Calculated properties

At the RPBE level, TiN in No. 225 (in uniaxial strain normal to (111), lateral lattice held) (remark: not checked against measurements; in r2SCAN an instability sets in before the peak) shows an ideal strength under uniaxial strain (first maximum of the true stress) of 89.8 GPa and an engineering tensile strain at peak stress of 45 %. According to HSE06 on r²SCAN geometries, Ge in No. 227 (in uniaxial strain normal to (100), lateral lattice held) (remark: not checked against measurements; a rough estimate, from a coarse k-mesh) has a uniaxial-strain theoretical strength σ_th (estimated at the strain of the r²SCAN stress peak) of 18.3 GPa. At the HSE06 on r²SCAN geometries level, Si in No. 227 (in uniaxial strain normal to (110), lateral lattice held) (remark: not checked against measurements; a rough estimate, from a coarse k-mesh) shows a uniaxial-strain theoretical strength σ_th (estimated at the strain of the r²SCAN stress peak) of 25.2 GPa. At the DFT (r2SCAN) level, Al2O3 in R-3c (corundum-type structure, in uniaxial strain normal to (11-20), lateral lattice held) (remark: not checked against measurements; in r2SCAN an instability sets in before the peak) shows an ideal strength under uniaxial strain (first maximum of the true stress) of 42.7 GPa, an engineering tensile strain at peak stress of 15 % and an ideal strength normalized by the longitudinal modulus of 0.084.